At the PBEsol on r²SCAN+rVV10 geometries level, a free-standing (112) film of 6 cation layers cut from anatase (I41/amd) TiO2 (with 3 H2O taken up on each face per 29 Å² cell) (remark: not checked against measurements; these methods wrongly put other TiO2 phases below rutile) shows an energy relative to bulk rutile (P42/mnm) and isolated H2O at 0 K of -281.8 meV per cation and an energy of the bulk counterpart above bulk rutile (P42/mnm) of -63.4 meV per cation.